isolated slab with 4 metal-atom layers built from bulk ferroelectric Pca21 Hf0.5Zr0.5O2 in the (001) orientation, polar along c, alternating Hf/Zr cation planes, 26 Å² surface cell with 2 O per face exchanged for 2 F each, faces named after the polarization direction as cut | r2SCAN+rVV10 (remark: not checked against measurements; the film left that phase as it relaxed, and what it became depends on the search) | mean bond length in cation layer 1 (counted from the polarization's positive face) 2.086 Å | mean bond length in cation layer 2 (counted from the polarization's positive face) 2.120 Å | mean bond length in cation layer 3 (counted from the polarization's positive face) 2.120 Å | mean bond length in cation layer 4 (counted from the polarization's positive face) 2.086 Å
a free-standing (111) film of 5 cation layers cut from polar orthorhombic (Pca21) ZrO2, polar axis c, with 1 × (O replaced by N on the positive face and O replaced by F on the negative face) per 46 Å² cell | r2SCAN+rVV10 (remark: not checked against measurements) | mean bond length in cation layer 1 (counted from the polarization's positive face) 2.122 Å | mean bond length in cation layer 2 (counted from the polarization's positive face) 2.158 Å | mean bond length in cation layer 3 (counted from the polarization's positive face) 2.146 Å | mean bond length in cation layer 4 (counted from the polarization's positive face) 2.146 Å | mean bond length in cation layer 5 (counted from the polarization's positive face) 2.120 Å
t-HfO2 (001) slab in vacuum (P42/nmc, 6 cation layers), indexing cell 3.6 Å × 3.6 Å × 5.2 Å, H2O uptake of 1 per 25 Å² per side | r2SCAN+rVV10 (remark: not checked against measurements; the film left that phase as it relaxed, and what it became depends on the search) | mean bond length in cation layer 1 (counted from the surface, mean of both faces) 2.105 Å | mean bond length in cation layer 2 (counted from the surface, mean of both faces) 2.127 Å | mean bond length in cation layer 3 (counted from the surface, mean of both faces) 2.131 Å